First-principles data

Ge2SbScTe5 (P3m1, no. 156) by GGA-PBE => hole mass (harmonic mean over directions) 0.121 m_e
MnGeS2 (C2/m, no. 12), (001) plane strained biaxially by -1.5%, remaining dimensions unchanged by r²SCAN => largest spin moment on one atom 4.332 μB
wurtzite CdS (P63mc), -1% biaxial strain in the (0001) plane by Stillinger-Weber (force field) => energy relative to the unstrained cell 2.188 meV/atom, mean in-plane stress, positive in tension -1.429 GPa
Hf3GeO8 (Cmmm) by GGA-PBE (remark: doubtful: it includes the strain energy of another functional's geometry) => formation energy -3.0 eV per atom
lead(II) oxide (Pmn2_1, no. 31), (010) plane strained biaxially by +1.6%, remaining dimensions unchanged by rev-vdW-DF2 (remark: without LO-TO splitting) => highest zone-center phonon frequency 414 cm⁻¹
In3V3N8 (Pm), +3.6% biaxial strain in the (001) plane, other dimensions held by DFT-LDA => theoretical band gap 1.1 eV
NbBiPb2O6 (Amm2, no. 38) by GGA-PBE (remark: doubtful) => volume 18 Å³ per atom
NbMo3Se8 (Pmm2), -2.25% biaxial strain in the (001) plane by r2SCAN+D3(BJ) (remark: doubtful) => density of states within about 0.4 eV of the Fermi level 0.257 states/eV per atom